At the r²SCAN level, rhombohedral Fe1 Pd2 Sc4 Zn1 (No. 166) shows a C33 of 169.8 GPa, a C44 of 47.82 GPa, a Poisson's ratio (Voigt–Reuss–Hill average) of 0.317, an isotropic aggregate V_P of 5.264 km/s, a polycrystalline transverse sound velocity of 2.726 km/s and an elastic Debye temperature θ_D of 351.4 K.
At the GGA-PBEsol level, rhombohedral Be3 Mg1 Se1 Te3 (No. 160) shows a volume per atom of 23.2 Å3/atom.
At the PBEsol+DMFT level, tetragonal Cu4 Ni1 Pt5 (No. 123) shows a largest local d moment surviving at long times in the paramagnet of 0.417 μ_B, a largest instantaneous d-shell magnetic moment of 1.063 μ_B and an effective mass enhancement of 1.251.
According to GGA-PBEsol, SrS (Pm-3m) (at 1.5 GPa) has an effective mass of electrons of 0.32 m_e.
At the GGA-PBEsol level, rhombohedral Ca6 N6 O1 W2 (No. 148) (at 6 GPa) shows an effective mass of electrons of 1.28 m_e.
According to GGA-PBEsol, SrTiNiAs2 (C2) has a volume per atom of 19.6 Å3/atom.
According to LAK, cubic Ba2 Rh1 Se6 Sr1 (No. 225) has a D(E) averaged from about 0.2 eV below to about 0.2 eV above E_F of 0.910 states/eV per atom, a spin polarization P close to the Fermi level of -67.64 % and a max. atomic spin moment m_s of 0.377 μ_B.
At the GGA-PBEsol level, trigonal As2 O8 Pb1 Ti1 (No. 147) (cell parameters taken from BaTiAs₂O₈) shows a median ħω of optical transitions of 5.988 eV.
According to r²SCAN, orthorhombic Cu3 Ge1 S4 (No. 31) (cell parameters taken from Ag₃GeS₄) has a mean nearest-neighbor separation of 2.333 Å and a mean distance d_avg of the 4 nearest atoms from the Cu site of 2.491 Å.
According to GGA-PBEsol, Ca2NiAu3Ga4 (P-4m2) (+3.6% biaxial strain in the (100) plane, other dimensions held) has a D(E) averaged from about 0.2 eV below to about 0.2 eV above E_F of 0.503 states/eV per atom and an average in-plane stress (tensile positive) of 6.017 GPa.
According to rev-vdW-DF2, monoclinic S4 Te2 V1 Zr2 (No. 8) ([010], [001] shear strain component = +4.5%) has a D(E) averaged from about 0.2 eV below to about 0.2 eV above E_F of 0.492 states/eV per atom, a spin polarization P close to the Fermi level of 72.26 %, a max. atomic spin moment m_s of 1.160 μ_B, a strain energy of 4.394 meV/atom and a shearing stress (τ) of 1.274 GPa.
At the rev-vdW-DF2 level, NbW3S7Se (P3m1) shows a volume per atom of 18.5 Å3/atom.
At the HSE level, CrCoPt6 (P4mm) (+1% biaxial strain in the (001) plane) shows a calculated band-gap energy of 0.00 eV.
According to PBEsol+D3(BJ), monoclinic C₄H₁₀F₄GeS₂ (No. 14) has a calculated smallest valence-to-conduction band gap at the same k-point of 4.541 eV.
At the BLYP+D3 level, orthorhombic Cd3 Mg1 S2 Te2 (No. 25) (biaxial ε_∥ = -0.8%, (100) plane) shows an effective mass of electrons of 0.12 m_e.
According to MS-B86bl, cubic Cd1 Se1 (No. 225) has a mean magnitude of the group velocity on the Fermi surface of 3.562 10⁵ m/s.
At the WC level, trigonal Cd2 Mg1 Se3 (No. 156) shows an effective mass of electrons of 0.09 m_e.
According to SCAN+rVV10, orthorhombic Pt3 Ti2 (No. 71) has a D(E) averaged from about 0.2 eV below to about 0.2 eV above E_F of 0.775 states/eV per atom.
At the LAK level, tetragonal Cu2 Sc2 Sn1 (No. 127) (remark: doubtful) shows a D(E) averaged from about 0.2 eV below to about 0.2 eV above E_F of 0.395 states/eV per atom.
At the GGA-PBEsol level, rhombohedral C1 Ga1 Ti2 (No. 160) ([11̄00] axis strained by +2%, remaining dimensions unchanged) shows a D(E) averaged from about 0.2 eV below to about 0.2 eV above E_F of 0.328 states/eV per atom, a mean magnitude of the group velocity on the Fermi surface of 4.371 10⁵ m/s, a strain energy of 5.198 meV/atom and a uniaxial stress σ (positive in tension) of 6.054 GPa.
At the MACE-MPA-0 (machine-learned potential) level, cubic Fe1 K1 O6 Ta2 (No. 225) (remark: not the ground state) shows a G_Hill of 92.42 GPa, a Hill-averaged Young's modulus of 238.0 GPa, a C11 of 377.9 GPa, a C12 of 91.39 GPa, a C44 of 68.40 GPa and a Poisson's ratio (Voigt–Reuss–Hill average) of 0.288.
According to r²SCAN, monoclinic Hf1 O4 V1 (No. 12) (biaxial ε_∥ = +2.4%, (001) plane) has a total magnetic moment per atom of 0.17 μB/atom.
At the GGA-PBEsol level, trigonal Ba₂CN₂H₂ (No. 164) shows a lowest zone-center optical phonon frequency (negative if imaginary) of 45.57 1/cm, an average high-frequency dielectric constant of 3.577, a long-wavelength refractive index n_∞ averaged over polarisation directions of 1.891 and a birefringence (n_e − n_o) of 0.279.
At the BEEF-vdW level, CrMn2I6 (C2/m) (-0.5% biaxial strain in the (001) plane) shows a max. atomic spin moment m_s of 4.417 μ_B, a strain energy of 0.390 meV/atom and an average in-plane stress (tensile positive) of -0.257 GPa.
According to HSE, hexagonal Cd4 Ga1 N2 Zn1 (No. 187) has a calculated band-gap energy of 0.00 eV.
According to MS0, tetragonal Ge1 Hg2 Te4 (No. 121) has a median ħω of optical transitions of 2.878 eV.
At the MACE-MPA-0 (machine-learned potential) level, orthorhombic Co2 Mn1 Ni4 Pd1 (No. 47) shows a lowest zone-center optical phonon frequency (negative if imaginary) of 122.2 1/cm.
According to rev-vdW-DF2, rhombohedral Ni1 Pt3 Se8 (No. 166) has a D(E) averaged from about 0.4 eV below to about 0.4 eV above E_F of 0.282 states/eV per atom.
According to WC, trigonal Al2 Ga1 Sb3 (No. 156) has a calculated band-gap energy of 0.48 eV.
According to HSE, monoclinic Fe1 Ni2 Pt2 Si2 (No. 12) (moments aligned in the same direction) (remark: doubtful: the cells may be in different spin or electronic states, so their differences needn't come from the stated change) has a total magnetic moment per atom of 0.47 μB/atom.
According to MS-PBEl, tetragonal Fe1 Mo4 Ti5 (No. 123) has a D(E) averaged from about 0.2 eV below to about 0.2 eV above E_F of 1.273 states/eV per atom.
At the GGA-PBEsol level, tetragonal Se3 Sr4 Te1 (No. 123) (remark: doubtful) shows an effective mass of electrons of 0.34 m_e.